Computed values

| formula | case | functional | remark | result |
|---|---|---|---|---|
| unsupported (010) nanosheet comprising 6 cationic layers of m-Hf0.5Zr0.5O2 (P21/c) | strained +3% along both in-plane axes, Hf and Zr on alternating atomic planes, nothing adsorbed | r²SCAN+rVV10 | not checked against measurements | mean d(M–O_2c) on the higher-E_vac face 2.00 Å; mean net atomic charge from Bader analysis for oxygen bonded to 2 cations at the surface with the higher vacuum energy level -1.24 e; mean d(M–O_3c) on the higher-E_vac face 2.16 Å; mean net atomic charge from Bader analysis for oxygen bonded to 3 cations at the surface with the higher vacuum energy level -1.37 e; mean d(M–O_4c) on the higher-E_vac face 2.27 Å; mean net atomic charge from Bader analysis for oxygen bonded to 4 cations at the surface with the higher vacuum energy level -1.39 e |
| slab model of the orthorhombic Pca21 HfO2 (101) surface (free-standing, 4 cation layers) | polar axis [001], adsorbed species: OH⁻ (positive face) and H⁺ (negative face), 1 each per 36 Å² | r²SCAN+rVV10 | not checked against measurements | mean bond distance from O to its 2 nearest-neighbor cations at the surface the polarization points toward 2.02 Å; ⟨q_Bader⟩ of O_2c at the positive polar surface -1.28 e; mean bond distance from O to its 3 nearest-neighbor cations at the surface the polarization points toward 2.15 Å; ⟨q_Bader⟩ of O_3c at the positive polar surface -1.32 e; avg. OH–cation bond length (CN 2, positive polar face) 2.20 Å; avg. Bader partial charge of OH (bound to 2 cations, positive polar surface) -0.69 e |
| a free-standing (100) film of 6 cation layers cut from monoclinic (P21/c) ZrO2 | at -3% biaxial strain, bare | r²SCAN+rVV10 | not checked against measurements | mean cation–O bond length for 2-coordinate O at the surface 1.98 Å; average Bader charge of 2-fold coordinated surface O -1.23 e; mean cation–O bond length for 4-coordinate O at the surface 2.21 Å; average Bader charge of 4-fold coordinated surface O -1.38 e |